1. CsGaBiH (P3m1), neutral Cs vacancy, 36-atom cell, from the pure elements: PET-OMat-S (machine-learned potential) ΔEf 1.51 eV
2. monoclinic Nb6Mo5Pt (C2/m, #12), Mo_{Nb}^{0} (next to 7 Mo, 6 Nb and 1 Pt), 24-atom supercell, referenced to the pure elements: r²SCAN ΔEf 0.46 eV
3. trigonal Sn3Ge4C (P3m1, #156), Vac_{Sn}^{0} (site 1 of 3), 32-atom supercell, referenced to the pure elements: MS2 (remark: doubtful: it includes the strain energy of another functional's geometry) ΔEf 1.26 eV
4. tetragonal MgRh2In (P4/mmm, #123), Vac_{In}^{0}, 32-atom supercell, referenced to the pure elements: LDA+SOC (remark: doubtful: it includes the strain energy of another functional's geometry) ΔEf 4.57 eV